Calculated properties

At the DFT-r2SCAN level, Ca2NiIrN2 (space group P4_2/mnm, No. 136) shows an avg. Bader charge (Ca) of 1.46 e, an avg. Bader charge (Ni) of 0.18 e, an avg. Bader charge (Ir) of -0.27 e and an avg. Bader charge (N) of -1.41 e.

According to r2SCAN+rVV10, C28H18N4O2 (space group P-1, No. 2) has an avg. Bader charge (C) of 0.22 e, an avg. Bader charge (H) of 0.07 e, an avg. Bader charge (O) of -1.16 e and an avg. Bader charge (N) of -1.26 e.